First-principles data

- Cs-Au compound Cs35Au36 (space group Pmm2): r2SCAN average energy of the filled Au d states -3.68 eV